First-principles data

Formula & Space group & Case & Method & Magnetic moment [μB/atom] \\
\hline
nickel zinc oxide (NiZn5O6) & No. 156 & +1% equibiaxial strain in (0001) & DFT-PBEsol & 0.17 \\